First-principles data

Formula	Symmetry	Case	Functional	Remark	Result
tetragonal TiIr₂Ga	I4/mmm	-	PBEsol+DMFT	-	largest lasting moment of a d shell in the paramagnet 0.055 μB; largest instantaneous moment of a d shell 1.503 μB; mass enhancement of the quasiparticles 1.042
Ti5NbNi6	Immm	-	BEEF-vdW	-	volume 13.8 Å³/atom
orthorhombic RbH₂I	Pmmn	-	rev-vdW-DF2	doubtful	mean electron effective mass 0.51 m_e
tetragonal MnNi₂Al₅	I4/mmm	-	r²SCAN	-	density of states within about 0.2 eV of the Fermi level 0.258 states/eV per atom; spin polarisation near the Fermi level -6.03 %; largest spin moment on one atom 2.876 μB
cubic Ti₃Ru	Pm3̄n	-	r²SCAN	-	volume 15.6 Å³/atom
hexagonal Sc₃SnO₂	P6₃/mmc	applied [0001]–[11̄00] shear of +1.5%	HSE06	-	density of states within about 0.4 eV of the Fermi level 0.362 states/eV per atom; energy relative to the unstrained cell 0.836 meV/atom; shear stress 1.257 GPa
ZnBr3	C2	-	LDA	-	hole mass (harmonic mean over directions) 1.768 m_e
orthorhombic MnNF	Pmn2₁	at a pressure of 4 GPa	r²SCAN	-	longest distance from N to its first shell of neighbours 1.824 Å; change in volume -2.463 %